crystal, space group, method, remark, result, expt.
LaB2O4Cl, P-1, PBE, -, ΔHf -2.7 eV per atom, -
BiEuBa2O6, P-1, r2SCAN+rVV10, -, ΔHf -2.6 eV per atom, -
Ca2Ba, P63/mmc, r2SCAN, -, calculated density 2.43 g/cm^3; cohesive energy per atom 1.99 eV per atom, -
FeMnF6, C2/c, r2SCAN+U, -, largest altermagnetic splitting between spin-up and spin-down bands 0.30 eV; avg. altermagnetic splitting ΔE_avg 0.104 eV; energy gain of the most stable altermagnetic configuration over the lowest non-altermagnetic one 9.0 meV per magnetic atom, -
ordered Zr0.5Ti0.5O2, I41/a, r2SCAN, -, ΔHf -3.5 eV per atom, ZrTiO4 (Pbcn): formation enthalpy -2024.1 kJ/mol (298 K)
PtMg2Ca, Cmcm, r2SCAN, -, ΔHf -0.7 eV per atom, -
V2Na2B2O9, P-3, r2SCAN, -, ΔHf -2.4 eV per atom, -
NbLuPb2O6, R3, r2SCAN, -, ΔHf -2.5 eV per atom, -
AuPdRbCl4, Pnma, r2SCAN, -, volume 30 Å^3/atom, -
NaBeAlP2, P21/m, HSE06, -, theoretical band-gap energy 2.1 eV, -
Rb3TmO3, C2/m, r2SCAN, 4f levels left out, theoretical band-gap energy 2.6 eV, -
HgLiSBr, Pmma, PBE, -, calculated density 4.88 g/cm^3; cohesive energy per atom 2.41 eV per atom, -
hexagonal rubidium antimonide, -, HSE06, -, theoretical band-gap energy 0.6 eV, Rb3Sb (cubic): band gap 1.0 eV (p-type)
ζ-Ta4C3, R-3m, r2SCAN+rVV10, -, calculated density 14.77 g/cm^3; formation energy with respect to competing phases -3 meV atom⁻¹; cohesive energy per atom 8.81 eV per atom; DOS(EF) 0.20 per eV per atom, -
GaMnSc, P4122, r2SCAN, -, ΔHf -0.5 eV per atom, -
AuPt, R3m, r2SCAN, -, calculated density 19.90 g/cm^3; formation energy with respect to competing phases 27 meV atom⁻¹; cohesive energy per atom 4.52 eV per atom; DOS(EF) 0.95 per eV per atom, -